Task: estimate the PBEsol on HSE06 geometries result for the Mg-vacancy pair (Mg_Zr–V_O) in monoclinic O2Zr in No. 14 (charge +1, spin 1/2, on the O site with 3 Zr at a mean 2.09 Å, about C1 symmetry, nucleus: Zr with 7 O at 2.05 to 2.31 Å, 2.31 Å from the atom with the most spin) (remark: this charge is never the stable one; the isotropic part is numerically unsure by about 3 MHz; the isotropic part lacks core polarization).
Answer: isotropic ⁹¹Zr hyperfine coupling a 8.09 MHz

Q: What does PBEsol on HSE06 geometries give for the Y-Y pair (Y_Hf–Y_Zr) in ordered Hf0.5Zr0.5O2 in No. 7 (polar orthorhombic phase, Hf and Zr in alternate (001) planes, charge -1, spin 1/2, about C1 symmetry, nucleus: Zr with 7 O at 1.98 to 2.26 Å, 3.09 Å from the atom with the most spin) (remark: this charge is never the stable one; the isotropic part is numerically unsure by about 3 MHz; the isotropic part lacks core polarization)?
A: The isotropic ⁹¹Zr hyperfine coupling a is 2.23 MHz.

Q: What does DD-PBE0 on HSE06 geometries give for Al on Y's site next to Zr on Y's site in cubic Y2O3 in Ia-3 (charge 0, spin 1/2, on the Y site with 6 O at a mean 2.28 Å and the Y site with 6 O at a mean 2.28 Å, about C1 symmetry, nucleus: Zr with 6 O at 2.01 to 2.23 Å, part of the defect, 6.01 Å from the atom with the most spin) (remark: hardly checked against measurements for such a metal; the isotropic part is numerically unsure by about 3 MHz; the isotropic part lacks core polarization)?
A: The isotropic ⁹¹Zr hyperfine coupling a is -0.19 MHz.

Q: What does HSE06 give for the F-vacancy pair (F_O–V_Zr) in zircon (O4SiZr) (charge 0, spin 1/2, about C1 symmetry, nucleus: Zr with 8 O at 2.13 to 2.28 Å, 4.16 Å from the atom with the most spin) (remark: this charge is never the stable one; the isotropic part is numerically unsure by about 3 MHz; the isotropic part lacks core polarization)?
A: The isotropic ⁹¹Zr hyperfine coupling a is 0.88 MHz.

Task: estimate the HSE06 result for the Zr-Zr pair (Zr_Si–Zr_Si) in alpha-quartz O2Si (charge +1, spin 1/2, about C1 symmetry, nucleus: Zr with 4 O at 1.91 to 2.10 Å, part of the defect, 2.1 Å from the atom with the most spin) (remark: the isotropic part is numerically unsure by about 3 MHz; the isotropic part lacks core polarization).
Answer: isotropic ⁹¹Zr hyperfine coupling a 16.2 MHz

Q: What does PBEsol on HSE06 geometries give for the Si-Zr pair (Si_Al–Zr_Al) in alpha-Al2O3 (charge -1, spin 1/2, about C1 symmetry, nucleus: Zr with 6 O at 2.10 to 2.23 Å, part of the defect and with the most spin) (remark: hardly checked against measurements for such a metal; this charge is never the stable one; much of the isotropic part may be the PAW potential's error; the isotropic part is numerically unsure by about 3 MHz; the orbital term is left out, and may be large; the isotropic part lacks core polarization)?
A: The isotropic ⁹¹Zr hyperfine coupling a is 71.4 MHz.